Calculated properties

GaCuRuMg (space group Pmmm); r2SCAN; heat of formation -0.2 eV atom⁻¹
AuPd4Ba7 (space group Cm); r2SCAN; heat of formation -0.5 eV atom⁻¹
Al3Zn8Ca3 (space group Immm); r2SCAN; heat of formation -0.3 eV atom⁻¹
Zr5Si2P2 (space group Cmce); r2SCAN; heat of formation -1.2 eV atom⁻¹
K3Rb4O2I3 (space group Immm); r2SCAN+rVV10; heat of formation -1.5 eV atom⁻¹
Au2LaCa2 (space group P21/m); r2SCAN; heat of formation -0.7 eV atom⁻¹
NbEu6O12 (space group R-3); r2SCAN; heat of formation -3.1 eV atom⁻¹
K4YPu3O12 (space group P-1); r2SCAN+U; heat of formation -2.7 eV atom⁻¹